open-framework Si (Si24) in Cmcm, +1.6% uniaxial strain along [001]
functional: GFN1-xTB (tight binding)
hole effective mass mh* harmonically averaged over directions: 0.448 mₑ
E(ε) − E(0): 1.746 meV atom⁻¹
applied uniaxial stress (σ > 0 for tension): 1.469 GPa
experiment: unstrained Si (phase not stated): hole mass = 0.16 m_e (smallest effective mass)

Pt2La8Se2TeS3 in C2/m
functional: r2SCAN
shortest Se–neighbor distance in the first coordination shell: 3.023 angstrom
longest Se–X distance (X = first-shell neighbor): 3.089 angstrom

Ti4Pb3SrO12 in Amm2
functional: HSE06
computed direct gap Eg,dir: 3.058 eV

Ga2Pd9Hf in P4/mmm
functional: BEEF-vdW
average volume per atom: 16 Å3/atom

Fe2SrBaO6 in P4/mmm, +6.75% shear strain between [001] and [100]
functional: PBEsol
computed band gap: 0.0 eV

Li2Ca2STeF2 in P4mm
functional: vdW-DF3-opt1
c33: 83.04 GPa
c44: 28.28 GPa
νH: 0.260
speed of sound (longitudinal, polycrystalline): 5.198 km/s
S-wave velocity of the polycrystalline material: 2.962 km/s
Debye temperature from elastic wave velocities: 379.1 K

Hg3ZnSTeSe2 in Amm2
functional: PBEsol
calculated density: 7.375 g/cm3
mean nearest-neighbour distance: 2.566 angstrom
unit cell dimension a: 4.238 angstrom
unit cell dimension b: 8.590 angstrom
cell parameter along the c axis: 12.18 angstrom
Hg-site bond length averaged over the 4 nearest neighbours: 2.676 angstrom

P2O2Se in I4/mmm
functional: HSE06
computed band gap: 0.0 eV